Simulation summary

GGA-PBE run on rhombohedral YSc3GaN5 (R3m) (remark: doubtful) finished: static dielectric constant = 63.7
GGA-PBEsol run on cubic Na3SbS4 (I-43m), +4.5% [001]/[110] shear strain finished: static dielectric constant = 13.4
GGA-PBEsol run on K2TiF6 (P-3m1) finished: static dielectric constant = 9.9
GGA-PBEsol run on rhombohedral Sr2BN2Br (R-3m) finished: static dielectric constant = 7.8